Calculated properties

[r²SCAN-D4//ωB97X-D3(BJ)] the gas-phase dissociative ionization e⁻ + YCl3(PH3) → YCl2(PH3) + Cl⁺ + 2 e⁻ (remark: not checked against measurements): thermochemical threshold at 0 K = 18.62 eV
[PBE0-D3(BJ)/SMD//B3LYP-D4] aqueous In(OH)2(H2O)-OIn(OH)2(H2O) + H2O2 reaction (In–O cleaved, etchant O–O bond preserved, In2O3 cluster model), 3 further explicit waters, etchant at 1 mol/L, a path on which the metal first binds the new group (remark: this method missed its lab check; the change with temperature is unreliable; the metal has fewer neighbors than in many solids, so may react far more easily than its film; the metal may hold too few waters; ωB97M-V's barriers on metals are below measured ones; forms with a further bridge, which can be much lower, were left out): log10 k (Eyring, per bond, k in s⁻¹, 80 °C, 1 M etchant) = 7.3
[r²SCAN+rVV10] SiH3(NiPr2) on the bare tungsten (110) surface, coverage 0.88 per nm², intact (remark: partly dissociated, with a bond stretched by over 18%; at best metastable, as a reacted form is lower in r2SCAN+rVV10): d_min(Si_ads-W_surf) = 2.49 Å, d_min(H_ads-W_surf) = 1.79 Å, largest change in silicon-hydrogen bond length on adsorption = 0.285 Å, largest change in silicon-nitrogen bond length on adsorption = -0.013 Å
[PBEsol on HSE06 geometries] zinc-blende SiGe, V_{Ge}, an ordered alloy, charge -2, spin 1, about D2d symmetry, nucleus: Si with 4 Ge at 2.40 to 2.44 Å, 4.24 Å from the atom with the most spin, mean of 4 alike (remark: a lower, rearranged state exists; the state is in doubt; the isotropic part lacks core polarization): ²⁹Si Fermi contact term = -12.8 MHz, ²⁹Si anisotropic HFCC A_aniso (A∥ = A_iso + 2A_aniso) = -2.08 MHz
[r2SCAN meta-GGA] O vacancy near the interfaces of HfO2 over SiO2 on Si(001), 2.6 Å into the amorphous SiO2 from interface 3, the second interface of SiO2 with HfO2, at a site bonded to 1 Hf + 1 Si, Fermi level at the VBM of Si, against O2 molecules (remark: one site in one model; not checked against measurements): ΔHf (q = +2) = 6.31 eV, ΔHf (q = +1) = 6.28 eV, ΔHf (q = 0) = 6.45 eV
[r²SCAN+rVV10//PBE0-D3(BJ)] gas-phase reaction CH3NC(CH3)NCO → CH3C(N)NCO + CH3 (remark: not checked against measurements): reaction enthalpy at 298 K = 307.2 kJ mol⁻¹
[ωB97M-V/C-PCM//B3LYP-D4] breaking of the gallium–oxygen bond by H3PO4 in water in the Ga(OH)2(H2O)–OSn(OH)3 cluster model of indium, gallium, zinc or tin oxide (for example IGZO or ITO), 3 further explicit waters, etchant at 1 mol/L, a path on which the metal first binds the new group (remark: this method missed its lab check; the change with temperature is unreliable; rough, as its top isn't a saddle; the metal has fewer neighbors than in many solids, so may react far more easily than its film; the metal may hold too few waters; ωB97M-V's barriers on metals are below measured ones; forms with a further bridge, which can be much lower, were left out): log10 k (Eyring, per bond, k in s⁻¹, 80 °C, 1 M etchant) = 8.3, log10 k (Eyring, per bond, k in s⁻¹, 160 °C, 1 M etchant) = 9.2
[HSE06 hybrid DFT] rock-salt MgO, Na_{Mg}: d_min(Na–O), q = 0 = 2.17 Å, Δr(Na) from the lattice site, q = 0 = 0.05 Å, d_min(Na–O), q = -1 = 2.22 Å, Δr(Na) from the lattice site, q = -1 = 0.00 Å
[r2SCAN meta-GGA] diamond cubic Si in Fd-3m, V_{Si}–V_{Si} complex, in its lowest form at each charge (remark: the spin is unsure): defect relaxation volume in charge state -1 at EF = E_VBM = -25.4 Å3, relaxation volume for q = -1, EF at the CBM = -22.6 Å3, (dE_f/dε_∥)_min over orientations, (001) biaxial strain, tension positive, q = -1, EF = E_VBM = 153 meV/%, (dE_f/dε_∥)_max over orientations, (001) biaxial strain, tension positive, q = -1, EF = E_VBM = 278 meV/%, rate of change of the formation energy with uniaxial-stress tensile strain along [110], q = -1, Fermi energy at the valence band edge, lowest value over orientations = 38 meV/%, formation energy change per unit tensile strain under [110] uniaxial stress, highest value over orientations, q = -1, EF at the valence band maximum = 223 meV/%
[B2GP-PLYP-D3(BJ)//ωB97X-D3(BJ)] gas-phase dissociative ionization e⁻ + RhCp(C2H4)2 → RhCp(C2H4) + C2H4⁺ + 2 e⁻ (remark: not checked against measurements): thermochemical threshold at 0 K = 12.15 eV
[DFT-LDA] lanthanum and tungsten co-doped tetragonal-phase HfO2 (P42/nmc), at 12.5% and 6.25% of cation sites, respectively, stress-free, one quasi-random Hf26La4W2O64 cell (remark: not checked against measurements; the tetragonal cell is distorted, and is tetragonal only on average): shortest cell edge in the pseudocubic setting = 5.077 Å, second-longest pseudocubic lattice parameter = 5.101 Å, largest of the three pseudocubic cell lengths = 5.209 Å
[r²SCAN ΔSCF on r²SCAN+rVV10 geometries] hydroxyl-covered monoclinic ZrO2(-111) with a bridging OH density of 4.5 × 10¹⁴ cm⁻², O atom (in HO2; bonded to H and O, and to Zr of the surface; donating an H bond to O) of reacted H2O2 (split into HO2 (on Zr) and H (on O)), coverage 0.75 per nm² (remark: its lab check passed, but had no case like this; other products may be lower; less sure, as electrons probably drifted into a level that the hole pulls down): O 1s BE (vs. E_vac of the adsorbate-free surface, one-point calibration to experiment) = 538.01 eV, O 1s core-level shift with respect to the substrate line = 3.34 eV, final-state relaxation term in BE(O 1s) − BE(substrate O 1s) = 0.70 eV
[PBE0-D3(BJ)//ωB97X-D3(BJ)] gaseous IrO2(OH)2, name: dihydroxodioxoiridium (remark: not checked against measurements; the double hybrid and the other functionals disagree): anion VDE = 4.77 eV
[LAK + Boltzmann transport with a constant mean free path] monoclinic RhBi2, r2SCAN structure, axes b < a < c (remark: the same calculation in r2SCAN missed its lab check; so anisotropic that a polycrystal's value can lie far from the mean): direction-averaged ordinary low-field Hall coefficient RH at 295 K (negative for electrons) = -12.3 ×10⁻¹⁰ m³/C
[binary-encounter-Bethe (BEB) theory on Hartree-Fock orbitals with an ωB97M-V threshold] gaseous SrH2, name: strontium dihydride (remark: not checked against measurements): peak value of the total electron ionisation cross-section Q_ion = 6.91 Å², position of the maximum in the electron ionisation cross-section = 37 eV
[PBE0-D3(BJ) on r²SCAN+rVV10 geometries] a-SiCN:H with 39 at.% H (modeled as Si36N22C28H54), reaction Si-N + NH3 → Si-NH2 + H-N of one molecule with one Si-N bond, at one 1.72 Å bond picked as typical, with the attacked Si bonded to 3 N and 1 C, and the leaving N to 1 H and 2 Si at angles of 118° and 128° to the bond (remark: the glass is a bond-switching model; the highest of 2 saddles): computed supercell bandgap at the Γ point in the transition state = 4.89 eV
[r²SCAN+rVV10//rev-vdW-DF2] elementary step Al(CH3)Br* + * → AlBr* + CH3* on Al-terminated Al3Ta(110) (remark: this method puts whole depositions too far uphill; the surface itself rearranges): reaction energy relative to isolated adsorbed species, without coadsorbate interactions = 0.84 eV
[DLPNO-CCSD(T)/CBS//B3LYP-D4 plus ωB97M-V/SMD solvation] aqueous cleavage of the Si-Sb bond of SiH2(OH)-SbH2 (a cluster model of antimony-doped silicon) by F⁻, 3 further explicit waters, etchant at 1 mol/L, associative path (remark: this method missed its lab check): free energy of the pre-reaction complex with respect to the isolated reactants at 25 °C = 23.9 kJ mol⁻¹, ΔG‡(TS1) vs. separated reactants (Si–F formation, 25 °C) = 47.8 kJ mol⁻¹, relative Gibbs energy of intermediate 1 (adduct, 25 °C, separated reactants = 0) = 15.2 kJ mol⁻¹, G(TS2) − G(separated reactants) for the Si–Sb bond-breaking step at 25 °C = 25.7 kJ mol⁻¹, Gibbs energy of the 2nd intermediate with respect to the infinitely separated reactants at 25 °C (bond ruptured, new group attached to the centre) = 5.2 kJ mol⁻¹, relative Gibbs energy of the third transition state (hydrogen transfer, 25 °C, separated reactants = 0) = 21.6 kJ mol⁻¹
[r²SCAN+rVV10] tBuOH adsorbed on bare monoclinic HfO2(-111), coverage 0.76 per nm², intact (remark: at best metastable, as a reacted form is lower in r2SCAN+rVV10): q_ads (Bader, net) = 0.00 e, E_vac(after adsorption) − E_vac(before adsorption) = -0.62 eV
[HISS] an O vacancy with added H and F near the interface of amorphous Al2O3 on amorphous InGaZnO4, 0.4 Å into the amorphous Al2O3 from interface 2 (remark: one site in one model; includes a wider rearrangement of the stack; an unsure charge correction; a lower structure may be missing; not checked against measurements): binding energy (positive if bound) relative to a free H atom and a free F atom (charge +2 before and after) = 8.28 eV, binding energy (positive if bound) relative to a free H atom and a free F atom (Fermi level at the VBM of amorphous InGaZnO4) = 8.28 eV, binding energy (positive if bound) relative to a free H atom and a free F atom (Fermi level at mid-gap of amorphous InGaZnO4) = 8.28 eV, binding energy (positive if bound) relative to a free H atom and a free F atom (Fermi level at the CBM of amorphous InGaZnO4) = 8.28 eV
[HISS] O interstitial in amorphous InGaZnO4 (cooling rate 270 K/ps), at a site where it rests at charge 0 as a peroxide ion, with O bonded to Ga at 1.84 Å, Zn at 2.01 Å, and O bonded to In at 2.13 Å (remark: a learned potential made the glass; not checked against measurements, and a related check on crystals missed; a single hole may be bound too weakly; one site in one model; a lower form of another sort isn't counted): (0/1−) thermodynamic transition level below the conduction band edge = 1.25 eV, (1−/2−) thermodynamic transition level below the conduction band edge = 1.59 eV, (0/1−) thermodynamic transition level above the valence band edge = 1.93 eV, (1−/2−) thermodynamic transition level above the valence band edge = 1.60 eV
[HSE06-D3//r²SCAN+rVV10] amorphous SiO2 with 4.1 F per nm², with adsorbed CO, coverage 0.69 per nm², intact (remark: not checked against measurements; one small patch, and a learned potential made the glass; the surface is metastable, as it has a lower form): Ead (negative values indicate attraction to the surface) = -0.24 eV
[scalar-relativistic r²SCAN] an isolated pair of neutral Sc and Ni atoms, lowest electronic state found, spin-unrestricted: net unpaired electron count at an internuclear distance of 0.2 Å = 5, net unpaired electron count at an internuclear distance of 0.25 Å = 1, net unpaired electron count at an internuclear distance of 0.3 Å = 1, net unpaired electron count at an internuclear distance of 0.35 Å = 1, net unpaired electron count at an internuclear distance of 0.4 Å = 1, net unpaired electron count at an internuclear distance of 0.45 Å = 1
[HSE06 on r²SCAN geometries] amorphous In-Ga-Zn-O (In:Ga:Zn = 3:1:1), O atom (bonded to 3 In and 1 Ga; 2.95 Å from the defect) at interstitial H (charge -1; as H on metal; nearest metals In at 1.8 Å, In at 2.2 Å, Ga at 2.6 Å, In at 2.8 Å and In at 3.4 Å) (remark: such values missed their lab check; a learned potential made the glass; usually not the lowest form at this charge; includes a lasting rearrangement of the glass): ¹⁷O QCC (C_Q) = 3.55 MHz
[transition-state theory on rev-vdW-DF2//r²SCAN+rVV10] Ru(0001) with 4.0 Cl per nm² on its terrace, etch step *RuOCl2 + *Cl → RuOCl3(g) (the Ru is an adatom, and takes Cl from the terrace), 1.01 nm² cell (remark: not checked against measurements; the products lie above the transition state; the saddle may be that of another motion): log10 of the rate coefficient for barrier crossing in s⁻¹ at 25 °C = 3.4, log10 of the rate coefficient for barrier crossing in s⁻¹ at 250 °C = 7.3, log10 of the rate coefficient for barrier crossing in s⁻¹ at 600 °C = 9.4
[PBE0-D3(BJ)//ωB97X-D3(BJ)] the reactant complex of the gas-phase reaction MoOF4 + SiCl(OSiH3)3 → MoOClF3 + SiF(OSiH3)3, singlet; second reactant: a molecular model of a chloride; surface modeled: silica (remark: not checked against measurements): ΔH_298 with respect to the isolated reactants = -45.0 kJ mol⁻¹
[DFT-LDA] tetragonal (P42/nmc) Hf0.5Zr0.5O2 with La on 6.25% of the cation sites and compensating vacancies on 1.56% of the O sites, clamped to the polar phase's (111) plane at +1% biaxial strain, in its own lowest orientation, one quasi-random Hf15Zr15La2O63 cell (remark: not checked against measurements; the tetragonal cell is distorted, and is tetragonal only on average): shortest cell edge in the pseudocubic setting = 5.069 Å, second-longest pseudocubic lattice parameter = 5.087 Å, largest of the three pseudocubic cell lengths = 5.171 Å
[ωB97X-D3(BJ)] gaseous SiH2(NHtBu)2, name: bis(tert-butylamino)silane (BTBAS): zero-point vibrational energy = 8.087 eV
[GGA-PBEsol] corundum (Al2O3), Nb_{Al}, charge -1, 3 unpaired electrons: on-site force constant of Nb along the softest direction = 24.2 eV/Å², on-site force constant of Nb along the intermediate principal axis = 29.7 eV/Å², on-site force constant of Nb along the stiffest direction = 29.7 eV/Å²
[r²SCAN+rVV10] substitutional NH2 on the Se site in a freestanding 2H-WSe2 monolayer: lowest-energy charge state for a mid-gap Fermi level = 1 e
[rev-vdW-DF2//r²SCAN+rVV10] bixbyite-type In2O3(111) prefluorinated with 3.4 F/nm² in bridge sites, after uptake of 4.5 HF/nm², removal of one surface atom as H2O(g), 1.78 nm² cell (remark: not checked against measurements; a rebuilt layer, which a real surface needn't reach; an upper bound): minimum removal energy over the sites sampled, any ligands coming from the surface = 1.04 eV
[r²SCAN+rVV10//rev-vdW-DF2] C2H2(ads) → 2 CH(ads) on Mo(110) (remark: the same calculation in rev-vdW-DF2 missed its lab check): barrier height from the adsorbed reactant to the transition state = 1.07 eV, transition-state level on the energy profile, with the gas-phase reactant as zero = -3.40 eV